Calculated properties

compound & space group & case & functional & remark & result \\
\hline
N1 Ti6 & C2/m & hafnium at the titanium position, 1 in 24 & r2SCAN+SOC & doubtful: it includes the strain energy of another functional's geometry & substitution energy E$_{sub}$ 0.2 eV \\
H5 Ni1 Sr2 & I4mm & - & MACE-MPA-0 (machine-learned potential) & - & enthalpy of formation -0.5 eV atom⁻¹ \\
MgRh2 & Fd-3m & - & MACE-MPA-0 (machine-learned potential) & - & bulk modulus 133 GPa \\
Ga1 Mn1 Ni1 Ru1 & F-43m & neutral nickel-on-gallium antisite defect, 32-atom cell & r2SCAN meta-GGA & - & total spin moment m$_{s}$ of the cell 35 μB; highest spin moment of any atom 3.591 μB \\
Co1 Y3 & Pnma & (001) facet, 6.2 Å film & r2SCAN+rVV10 & - & density of states within about 0.2 eV of the Fermi energy 1.171 states/eV per atom \\
Hf2 Mg1 O5 & Cmc2$_{1}$ & neutral hafnium-on-magnesium antisite defect, 32-atom cell, from the pure elements & r2SCAN+rVV10 & - & formation energy E$_{f}$ 2.1 eV \\
K1 Sc1 Se2 & R-3m & (11-20) facet, 3.9 Å film & DFT (PBEsol) & - & surface energy σ 0.4 J/m² \\
silver aluminium sulfide (AgAlS$_{2}$) & Pna2$_{1}$ & (010) facet, 11.8 Å film & HSE06 hybrid DFT & - & average nearest-neighbour interatomic distance 2.297 Å; z$_{max}$ − z$_{min}$ of the slab's atomic positions 10.98 Å; min. internuclear distance 2.129 Å \\
Pt3 Rh1 Si4 Sr2 & P-4m2 & europium at the strontium position, 1 in 8 & r2SCAN meta-GGA & - & density of states within about 0.4 eV of the Fermi energy 0.576 states/eV per atom; spin polarisation near the Fermi level 25.35 %; total spin moment m$_{s}$ of the cell 8.037 μB; highest spin moment of any atom 6.755 μB \\
GaAlAsSb & Pmc21 & (010) surface, 14.4 Å film & BEEF-vdW & - & calculated band gap 0.4 eV \\
Co1 Ni1 Si2 Yb1 & F222 & - & HSE06 hybrid DFT & doubtful & density of states within about 0.4 eV of the Fermi energy 0.434 states/eV per atom \\
Ga2 N1 Y4 & I4/mmm & (001) facet, 7.4 Å film & r2SCAN meta-GGA & - & surface energy σ 0.8 J/m² \\
Pt3 S1 Se3 Te2 & Cm & neutral platinum-site vacancy (next to 5 Se and 1 Te), 27-atom cell & r2SCAN+D3(BJ) & doubtful: the average over energy may be far from the value at the Fermi level itself, and can even change the other way & density of states within about 0.4 eV of the Fermi energy 0.237 states/eV per atom \\
Ca1 Nb2 O8 Zr1 & I-4m2 & - & DFT (PBEsol) & - & average electron effective mass 0.82 m0 \\
Ir2 Pt1 Ti3 & P4/mmm & (101) facet, 11.1 Å film & r2SCAN meta-GGA & - & density of states within about 0.2 eV of the Fermi energy 0.773 states/eV per atom \\
Ge1 Mo1 O8 Y2 & I-4 & gallium at the germanium position, 1 in 4 & r2SCAN meta-GGA & - & a 5.103 Å; lattice constant c 11.06 Å; mean dopant-site bond length (CN = 4) 1.864 Å; ΔV$_{atom}$/V$_{atom}$ 0.638 % \\